{"formula": "(100) Tl2HgGeTe4 surface", "sg": "I-42m", "case": "d_slab = 12.5 Å", "xc": "TASK", "electron affinity [eV]": 4.2}
{"formula": "(010) LaY2ScO6 surface", "sg": "Cm", "case": "d_slab = 3.7 Å", "xc": "r²SCAN+D3(BJ)", "electron affinity [eV]": 1.2}
{"formula": "KZnSb", "sg": "P-6m2", "case": "(11-20) surface, 4.5 Å film", "xc": "HSEsol", "electron affinity [eV]": 2.1}
{"formula": "ZrSnSSe3", "sg": "Pm", "case": "2D form, 2 monolayers", "xc": "rev-vdW-DF2", "remark": "doubtful", "electron affinity [eV]": 5.6}
{"formula": "AgAlSe2 (silver aluminum selenide)", "sg": "P3m1", "case": "(11-20) facet, d_slab = 7.4 Å", "xc": "mTASK", "electron affinity [eV]": 2.2}
{"formula": "In4Se3S", "sg": "P2/m", "case": "2D form, 2 monolayers", "xc": "rVV10", "electron affinity [eV]": 5.0}
{"formula": "(11-20) trigonal lithium hexafluorozirconate surface", "case": "d_slab = 5.0 Å", "xc": "r²SCAN+D3(BJ)-ATM", "electron affinity [eV]": 2.0}
{"formula": "KHBr2", "sg": "I4/mcm", "case": "(100) surface, 7.3 Å film", "xc": "DFT-PBEsol", "electron affinity [eV]": 2.2}